HSE06 run on AuIn2 (space group Fm-3m), Ru substituting for In, 6.25% Ru finished: DOS within ~0.4 eV of EF = 0.383 states/eV per atom